Calculated properties

When sulfur replacing oxygen (S_O) in Cd2P6O17 (space group P2_1/c) (4e site (0.45, 0.64, 0.58)) is calculated with r2SCAN with HSE06 band edges (remark: By its imaginary polar vibration the perfect crystal would distort at 0 K, and these numbers are for the undistorted form), the no. of unpaired e⁻ (charge +2) is 0.00, the no. of unpaired e⁻ (charge +1) is 1 and the no. of unpaired e⁻ (charge 0) is 0.00. We ran r2SCAN+U on a learned potential's paths on oxygen vacancy hopping in Ca2MnO4 (space group I4_1/acd) (ion charge: -2, path: the easiest that leads in all three directions) and found that its migration energy for three-dimensional diffusion is 1.54 eV.